DFT results

orthorhombic HgK2Te2 [Ibam] by a learned potential, on slabs that it relaxed and DFT didn't → weighted surface energy ⟨γ⟩ from the Wulff construction (slabs optimised with an ML potential, not with DFT) 0.25 J m⁻², area fraction of the dominant facet family in the Wulff shape (MLIP-relaxed slabs, no DFT relaxation) 29 %, Wulff shape flatness (MLIP-relaxed slabs, no DFT relaxation) 1.1, Wulff shape elongation (MLIP-relaxed slabs, no DFT relaxation) 1.045, Wulff particle sphericity Ψ (surface slabs relaxed by a machine-learning force field, not DFT) 0.92
orthorhombic Cd2HgSe2S [Cmc2_1] by a learned potential, on slabs that it relaxed and DFT didn't → weighted surface energy ⟨γ⟩ from the Wulff construction (slabs optimised with an ML potential, not with DFT) 0.47 J m⁻², area fraction of the dominant facet family in the Wulff shape (MLIP-relaxed slabs, no DFT relaxation) 29 %, Wulff shape flatness (MLIP-relaxed slabs, no DFT relaxation) 1.032, Wulff shape elongation (MLIP-relaxed slabs, no DFT relaxation) 1.56, Wulff particle sphericity Ψ (surface slabs relaxed by a machine-learning force field, not DFT) 0.92
tetragonal BeCu2SiTe4 [I-4] by a learned potential, on slabs that it relaxed and DFT didn't → weighted surface energy ⟨γ⟩ from the Wulff construction (slabs optimised with an ML potential, not with DFT) 0.64 J m⁻², area fraction of the dominant facet family in the Wulff shape (MLIP-relaxed slabs, no DFT relaxation) 33 %, Wulff shape flatness (MLIP-relaxed slabs, no DFT relaxation) 1, Wulff shape elongation (MLIP-relaxed slabs, no DFT relaxation) 1.08, Wulff particle sphericity Ψ (surface slabs relaxed by a machine-learning force field, not DFT) 0.96
cubic Ta3Ti3N [Fd-3m] by a learned potential, on slabs that it relaxed and DFT didn't → weighted surface energy ⟨γ⟩ from the Wulff construction (slabs optimised with an ML potential, not with DFT) 1.969 J m⁻², area fraction of the dominant facet family in the Wulff shape (MLIP-relaxed slabs, no DFT relaxation) 28 %, Wulff shape flatness (MLIP-relaxed slabs, no DFT relaxation) 1, Wulff shape elongation (MLIP-relaxed slabs, no DFT relaxation) 1, Wulff particle sphericity Ψ (surface slabs relaxed by a machine-learning force field, not DFT) 0.97
hexagonal Laves phase zirconium dialuminide by a learned potential, on slabs that it relaxed and DFT didn't → weighted surface energy ⟨γ⟩ from the Wulff construction (slabs optimised with an ML potential, not with DFT) 1.88 J m⁻², area fraction of the dominant facet family in the Wulff shape (MLIP-relaxed slabs, no DFT relaxation) 22.4 %, Wulff shape flatness (MLIP-relaxed slabs, no DFT relaxation) 1, Wulff shape elongation (MLIP-relaxed slabs, no DFT relaxation) 1.01, Wulff particle sphericity Ψ (surface slabs relaxed by a machine-learning force field, not DFT) 0.98
tetragonal AlCd2AgSe4 [I-42m], face: (0 0 1) by a learned potential, on slabs that it relaxed and DFT didn't → weighted surface energy ⟨γ⟩ from the Wulff construction (slabs optimised with an ML potential, not with DFT) 0.54 J m⁻², area fraction of the dominant facet family in the Wulff shape (MLIP-relaxed slabs, no DFT relaxation) 37 %, Wulff shape flatness (MLIP-relaxed slabs, no DFT relaxation) 1, Wulff shape elongation (MLIP-relaxed slabs, no DFT relaxation) 1.02, Wulff particle sphericity Ψ (surface slabs relaxed by a machine-learning force field, not DFT) 0.94, proportion of the equilibrium habit covered by {001} faces, based on MLP-relaxed slabs without DFT re-relaxation 7.4 %
rhombohedral CuGdO2 [R-3m] by a learned potential, on slabs that it relaxed and DFT didn't → weighted surface energy ⟨γ⟩ from the Wulff construction (slabs optimised with an ML potential, not with DFT) 0.91 J m⁻², area fraction of the dominant facet family in the Wulff shape (MLIP-relaxed slabs, no DFT relaxation) 83 %, Wulff shape flatness (MLIP-relaxed slabs, no DFT relaxation) 1, Wulff shape elongation (MLIP-relaxed slabs, no DFT relaxation) 1.489, Wulff particle sphericity Ψ (surface slabs relaxed by a machine-learning force field, not DFT) 0.84
monoclinic Sc3TeSe [P2_1/m] by a learned potential, on slabs that it relaxed and DFT didn't → weighted surface energy ⟨γ⟩ from the Wulff construction (slabs optimised with an ML potential, not with DFT) 0.98 J m⁻², area fraction of the dominant facet family in the Wulff shape (MLIP-relaxed slabs, no DFT relaxation) 18 %, Wulff shape flatness (MLIP-relaxed slabs, no DFT relaxation) 1.061, Wulff shape elongation (MLIP-relaxed slabs, no DFT relaxation) 1.08, Wulff particle sphericity Ψ (surface slabs relaxed by a machine-learning force field, not DFT) 0.95
orthorhombic InNi2Ho2 [Cmmm] by a learned potential, on slabs that it relaxed and DFT didn't → weighted surface energy ⟨γ⟩ from the Wulff construction (slabs optimised with an ML potential, not with DFT) 1.47 J m⁻², area fraction of the dominant facet family in the Wulff shape (MLIP-relaxed slabs, no DFT relaxation) 33.5 %, Wulff shape flatness (MLIP-relaxed slabs, no DFT relaxation) 1.03, Wulff shape elongation (MLIP-relaxed slabs, no DFT relaxation) 1.02, Wulff particle sphericity Ψ (surface slabs relaxed by a machine-learning force field, not DFT) 0.96
monoclinic Ni(C2H3N)2Br2·4H2O [P2_1/c] by a learned potential, on slabs that it relaxed and DFT didn't → weighted surface energy ⟨γ⟩ from the Wulff construction (slabs optimised with an ML potential, not with DFT) 0.18 J m⁻², area fraction of the dominant facet family in the Wulff shape (MLIP-relaxed slabs, no DFT relaxation) 32 %, Wulff shape flatness (MLIP-relaxed slabs, no DFT relaxation) 1, Wulff shape elongation (MLIP-relaxed slabs, no DFT relaxation) 1.49, Wulff particle sphericity Ψ (surface slabs relaxed by a machine-learning force field, not DFT) 0.86
tetragonal W2Si [I4/mcm], face: (1 1 0) by a learned potential, on slabs that it relaxed and DFT didn't → weighted surface energy ⟨γ⟩ from the Wulff construction (slabs optimised with an ML potential, not with DFT) 3.01 J m⁻², area fraction of the dominant facet family in the Wulff shape (MLIP-relaxed slabs, no DFT relaxation) 61.6 %, Wulff shape flatness (MLIP-relaxed slabs, no DFT relaxation) 1.06, Wulff shape elongation (MLIP-relaxed slabs, no DFT relaxation) 1, Wulff particle sphericity Ψ (surface slabs relaxed by a machine-learning force field, not DFT) 0.96, proportion of the equilibrium habit covered by {110} faces, based on MLP-relaxed slabs without DFT re-relaxation 1 %
tetragonal HgMgSi2P4 [I-4] by a learned potential, on slabs that it relaxed and DFT didn't → weighted surface energy ⟨γ⟩ from the Wulff construction (slabs optimised with an ML potential, not with DFT) 1.01 J m⁻², area fraction of the dominant facet family in the Wulff shape (MLIP-relaxed slabs, no DFT relaxation) 54 %, Wulff shape flatness (MLIP-relaxed slabs, no DFT relaxation) 1, Wulff shape elongation (MLIP-relaxed slabs, no DFT relaxation) 1.02, Wulff particle sphericity Ψ (surface slabs relaxed by a machine-learning force field, not DFT) 0.929